First-principles data

r2SCAN run on diamond C(111):F surface (ε = −2%) finished: ionisation potential I_p = 7.92 eV, E_ea = 3.53 eV
HSE06 run on Ge(111) with coverages θ_Cl = 2/3 and θ_N = 1/3 at strain ε = +1% finished: ionisation potential I_p = 6.02 eV, E_ea = 5.56 eV
r2SCAN run on +2%-strained 3C-SiC(111) with 66.7% F and 33.3% Cl coverage on its Si face finished: ionisation potential I_p = 7.66 eV